Calculated properties

At the r²SCAN level, Li2SiO3 (space group No. 36) (-2.4% biaxial strain in the (001) plane) shows a harmonic average of the effective mass of holes over crystal directions of 2.674 m0, a strain energy of 7.151 meV per atom and a half-trace of the in-plane stress tensor (compression negative) of -4.491 GPa.

At the PET-OMAD-S (machine-learned potential) level, VNbN2 (space group No. 156) shows a lowest zone-center optical phonon frequency (negative if imaginary) of 108.9 cm⁻¹.